DFT results

rVV10 predicts that ordered CdI1.5Br0.5 (space group Pm, No. 6) (remark: doubtful: it relaxed to a cell whose proportions differ from the given one's by over 8%) has an E_f of -1.0 eV atom⁻¹. r2SCAN+SOC predicts that Zr2ZnIn (space group I4/mmm, No. 139) (remark: doubtful: it includes the strain energy of another functional's geometry) has an E_f of -0.3 eV atom⁻¹. mBEEF gives HfNb5C4 (space group C2/m, No. 12) (remark: doubtful: it includes the strain energy of another functional's geometry) an E_f of -0.6 eV atom⁻¹. PET-OMAD-S (machine-learned potential) predicts that CaRuSn (space group P4/nmm, No. 129) has an E_f of -0.4 eV atom⁻¹.